First-principles data

According to r2SCAN meta-GGA, Zn<sub>2</sub>BeSe<sub>3</sub> (Cmc2<sub>1</sub>) has a G-modulus of 36 GPa and a Young's modulus E of 93 GPa.

At the r2SCAN meta-GGA level, kyanite-type Al<sub>2</sub>GeO<sub>5</sub> shows a G-modulus of 114 GPa and a Young's modulus E of 281 GPa.

According to r2SCAN meta-GGA, Zr<sub>3</sub>Mo<sub>4</sub>Ge<sub>2</sub>Si<sub>2</sub> (Immm) has a G-modulus of 93 GPa and a Young's modulus E of 238 GPa.

At the r2SCAN+U level, V<sub>5</sub>W<sub>3</sub>O<sub>20</sub> (P1) shows a G-modulus of 52 GPa and a Young's modulus E of 137 GPa.

According to r2SCAN meta-GGA, Ti<sub>7</sub>Nb<sub>2</sub>C<sub>6</sub>Sb<sub>2</sub> (C2/m) has a G-modulus of 107 GPa and a Young's modulus E of 262 GPa.

According to DFT-LDA, Zr<sub>3</sub>Ir<sub>4</sub>Si<sub>4</sub> (Immm) has a G-modulus of 112 GPa and a Young's modulus E of 289 GPa.

At the r2SCAN+rVV10 level, Cs<sub>12</sub>HfSiTe<sub>2</sub>F<sub>16</sub> (R-3m) shows a G-modulus of 13 GPa and a Young's modulus E of 33 GPa.

At the r2SCAN meta-GGA level, GdBi<sub>11</sub>O<sub>12</sub>(CO<sub>3</sub>)(SO<sub>3</sub>)<sub>5</sub> (P1) shows a G-modulus of 30 GPa and a Young's modulus E of 76 GPa.

At the r2SCAN meta-GGA level, Pd6SiAs (Pmc21) shows a G-modulus of 29 GPa and a Young's modulus E of 83 GPa.

According to DFT (PBEsol), Ni<sub>6</sub>CuZnN<sub>2</sub> (Pm-3m) has a G-modulus of 67 GPa and a Young's modulus E of 183 GPa.

At the r2SCAN meta-GGA level, Ba2Sr4Al3Sb3O18 (P-3m1) shows a G-modulus of 113 GPa and a Young's modulus E of 278 GPa.

According to r2SCAN meta-GGA, Nb<sub>6</sub>AsSeS<sub>6</sub> (P-6) has a G-modulus of 51 GPa and a Young's modulus E of 128 GPa.